Simulation summary

## Pbam Ru5Si3(010) on I4/mmm SnF4(001)
r²SCAN+rVV10 with HSE06 band edges results
remark: this method failed a lab check: a barrier's change between two metals on one substrate
electron barrier: 0.0855 eV
hole barrier: 5.46 eV

## Fm-3m Ag(111) on Pa-3 SrN2O6(111)
r²SCAN+rVV10 with HSE06 band edges results
remark: this method failed a lab check: a barrier's change between two metals on one substrate
electron barrier: 0.686 eV
hole barrier: 5.10 eV

## TiS<sub>2</sub> contact to 1L HfSe<sub>2</sub>
r²SCAN+rVV10 with HSE06 band edges results
remark: this method failed a lab check: a barrier's change between two contacts, against spectra
electron barrier: 1.04 eV
hole barrier: 0.0951 eV

## A15 W (100) on a trigonal CaSb<sub>2</sub>O<sub>6</sub> (10-12) substrate
r²SCAN+rVV10 with HSE06 band edges results
remark: this method failed a lab check: a barrier's change between two metals on one substrate
electron barrier: 0.242 eV
hole barrier: 4.56 eV

## monolayer MoSe2 on VSe2
r²SCAN+rVV10 with HSE06 band edges results
remark: this method failed a lab check: a barrier's change between two contacts, against spectra
electron barrier: 1.21 eV
hole barrier: 0.591 eV

## NiSi on Si(001)
r²SCAN with HSE06 band edges results
electron barrier: 0.573 eV
hole barrier: 0.546 eV
observed: NiSi on Si: Schottky barrier for electrons 0.66 eV (n-type Si, polycrystalline silicide, same on (111) and (100)), Schottky barrier for holes 0.4 eV (optical barrier height, p-type Si, photoresponse)

## Au contact on InAlP<sub>2</sub> (110)
r²SCAN with HSE06 band edges results
remark: this method failed a lab check: a barrier's change between two contacts on one III–V crystal; this method failed a lab check: a barrier's change between two nitrides or other such compounds on Si or Ge
electron barrier: 1.21 eV
hole barrier: 1.02 eV

## Fm-3m Pt(111) on Pnma PbBr2(001)
r²SCAN+rVV10 with HSE06 band edges results
remark: this method failed a lab check: a barrier's change between two metals on one substrate
electron barrier: 1.40 eV
hole barrier: 2.11 eV

## cubic HfN (100) on a B1 MgO (100) substrate
r²SCAN+rVV10 with HSE06 band edges results
remark: this method failed a lab check: a barrier's change between two metals on one substrate
electron barrier: 1.89 eV
hole barrier: 4.80 eV

## PdCoO<sub>2</sub> contact on In<sub>2</sub>AsP (001)
r²SCAN with HSE06 band edges results
remark: this method failed a lab check: a barrier's change between two contacts on one III–V crystal; this method failed a lab check: a barrier's change between two nitrides or other such compounds on Si or Ge
electron barrier: -0.0547 eV
hole barrier: 0.805 eV

## Sr contact on Si (110)
r²SCAN with HSE06 band edges results
electron barrier: 0.377 eV
hole barrier: 0.742 eV

## amorphous La0.6Zr0.4O1.7 on 4H-SiC
r²SCAN with hybrid band edges results
remark: a learned potential made the glass; this method failed a lab check: barrier for electrons
electron barrier: 0.331 eV